compound  symmetry  case  functional  result
Ba₂PtO₂F₂  I4/mmm, #139  (110) in-plane biaxial strain of -3.6%  MACE-MPA-0 (machine-learned potential)  volume per atom 17.4 Å³ per atom
AgTlO2  R-3m  +3.6% biaxial strain in the (11-20) plane  SevenNet-l3i5 (machine-learned potential)  strain energy 21.85 meV per atom; ⟨σ_∥⟩ (tension positive) 5.605 GPa
TiAl3-type Pd₃In  I4/mmm, #139  -  r²SCAN  volume per atom 16.0 Å³ per atom
CaSc₂CSn  P4/mmm, #123  -  r²SCAN  D(E) averaged from about 0.2 eV below to about 0.2 eV above E_F 0.109 states/eV per atom
LaMnIrP₂  F222, #22  -  vdW-DF2  D(E) averaged from about 0.4 eV below to about 0.4 eV above E_F 0.621 states/eV per atom
TaNbWRu₃  P4mm, #99  -  r²SCAN  ΔE_f -0.13 eV atom⁻¹
pyrite-type GeN2  Pa-3  -0.5% biaxial strain in the (001) plane  r²SCAN  crystallographic density D_x 6.559 g/cm3; mean nearest-neighbour (NN) spacing 1.637 Å; smallest first-neighbour distance of nitrogen 1.454 Å; longest N–neighbour distance in the first coordination sphere 1.454 Å; strain along the (001) plane normal 0.240 %
Ti₂Fe₂RhPdAl₂  P4̄m2, #115  -  GGA-PBEsol  ΔE_f -0.69 eV atom⁻¹
Zr₄TiMoN₆  Amm2, #38  -  PET-OMat-S (machine-learned potential)  lowest zone-center optical phonon frequency (negative if imaginary) 123.0 cm⁻¹
TaW₂Ti₄Cu₂  C2/m, #12  -  GGA-PBEsol  ΔE_f 0.06 eV atom⁻¹
γ-MoC  P-6m2  +2% uniaxial strain along [1-100]  r²SCAN  volume per atom 10.5 Å³ per atom
AsSeBr  P3m1  -  rev-vdW-DF2  extinction coefficient k at 193 nm 1.493
CoIn₄Cu₅  P3m1, #156  -  SOGGA  D(E) averaged from about 0.2 eV below to about 0.2 eV above E_F 0.564 states/eV per atom; maximum local spin moment 1.344 Bohr magnetons
MgAgAlSe₃  Cm, #8  -1% [010] uniaxial strain  r²SCAN  volume per atom 25.1 Å³ per atom
In₂Cu₃SnSb₃  Cm, #8  -1.5% [010] uniaxial strain  PET-MAD-S 1.6 (machine-learned potential)  volume per atom 22.3 Å³ per atom
Fe₁₃Ge₃  Pm3̄m, #221  -1.5% [110] uniaxial strain  r²SCAN  magnetic moment per atom 2.08 μB/atom